crystal	space group	functional	result
Sr$_{2}$ZnAl$_{6}$	No. 12	DFT (PBEsol)	Debye temperature (elastic) 376.4 K
GaIn4As3Sb2	R3m	PET-MAD-S 1.6 (machine-learned potential)	volume per atom 29.8 Å^3/atom